Task: estimate the r2SCAN result for Co1 Sc1 Si1 (Pnma, No. 62).
Answer: magnetization M 0.0 μB/atom

Q: What does PBEsol give for titanium diphosphide (C2/m, No. 12)?
A: The magnetization M is 0.0 μB/atom.

Task: estimate the r2SCAN result for thallium molybdate (C2, No. 5).
Answer: magnetization M 0.0 μB/atom

Task: estimate the r2SCAN result for KVO3 (Pbcm).
Answer: magnetization M 0.0 μB/atom

Q: What does PBEsol give for scheelite holmium orthovanadate (remark: 4f moments left out)?
A: The magnetization M is 0.0 μB/atom.

Task: estimate the optB86b-vdW result for Pt1 Te1 (R-3m, No. 166).
Answer: magnetization M 0.0 μB/atom

Q: What does r2SCAN+rVV10 give for Hg2 O12 S3 Zn2 (C2, No. 5)?
A: The magnetization M is 0.0 μB/atom.

Q: What does r2SCAN give for Ca3 O2 Te1 (P-3m1, No. 164)?
A: The magnetization M is 0.0 μB/atom.

Q: What does r2SCAN+rVV10 give for TaNbN2Cl2 (Pmm2)?
A: The magnetization M is 0.0 μB/atom.

Task: estimate the r2SCAN+rVV10 result for Ac2Br5Cl (Amm2).
Answer: magnetization M 0.0 μB/atom

Q: What does r2SCAN+rVV10 give for F6 In1 Rb2 Sc1 (Fm-3m, No. 225)?
A: The magnetization M is 0.0 μB/atom.

Q: What does r2SCAN give for CaMgTi2O6 (P21/m)?
A: The magnetization M is 0.0 μB/atom.

Q: What does r2SCAN give for B2 Be1 W2 (Immm, No. 71)?
A: The magnetization M is 0.0 μB/atom.

Task: estimate the r2SCAN+rVV10 result for CsAlH4 (Pnma).
Answer: magnetization M 0.0 μB/atom

Task: estimate the r2SCANh result for Mo1 Na1 Nb1 O6 (R3, No. 146).
Answer: magnetization M 0.0 μB/atom

Task: estimate the PBEsol result for I1 O5 Pa1 (Pna21, No. 33).
Answer: magnetization M 0.0 μB/atom

Q: What does r2SCAN give for N2 Zr1 (I4/mcm, No. 140)?
A: The magnetization M is 0.0 μB/atom.

Q: What does r2SCAN+rVV10 give for thorium monoselenide (Fm-3m, No. 225)?
A: The magnetization M is 0.0 μB/atom.

Q: What does r2SCAN give for F8 Li1 N2 Na1 W2 (P1, No. 1)?
A: The magnetization M is 0.0 μB/atom.

Task: estimate the r2SCAN result for Co4 Sc1 Si4 Zr1 (P4/mmm, No. 123).
Answer: magnetization M 0.0 μB/atom

Task: estimate the r2SCAN result for As1 O5 Ta1 (Cc, No. 9).
Answer: magnetization M 0.0 μB/atom

Q: What does r2SCAN+rVV10 give for barium hydride iodide (P4/nmm, No. 129)?
A: The magnetization M is 0.0 μB/atom.

Task: estimate the PBEsol result for In1 K2 Te4 Tl1 (I-42m, No. 121).
Answer: magnetization M 0.0 μB/atom

Q: What does rev-vdW-DF2 give for F4 H3 N1 O1 (R3, No. 146)?
A: The magnetization M is 0.0 μB/atom.

Task: estimate the r2SCAN result for Th2MoC2 (C2/m).
Answer: magnetization M 0.0 μB/atom

Task: estimate the r2SCAN+rVV10 result for O1 Rb6 Te2 (P-3m1, No. 164).
Answer: magnetization M 0.0 μB/atom

Task: estimate the r2SCAN+rVV10 result for Ba3 I8 Tl2 (P1, No. 1).
Answer: magnetization M 0.0 μB/atom

Task: estimate the PBEsol result for Al2 Ba1 Pt2 (I4/mmm, No. 139).
Answer: magnetization M 0.0 μB/atom

Task: estimate the r2SCAN+rVV10 result for PtPb (P63/mmc).
Answer: magnetization M 0.0 μB/atom

Q: What does r2SCAN give for Hf1 In1 S2 (R-3m, No. 166)?
A: The magnetization M is 0.0 μB/atom.

Task: estimate the r2SCAN+rVV10 result for In2 Mg1 P4 Sn1 (I-4, No. 82).
Answer: magnetization M 0.0 μB/atom

Task: estimate the r2SCAN+rVV10 result for palladium(II) chloride (C2/m, No. 12).
Answer: magnetization M 0.0 μB/atom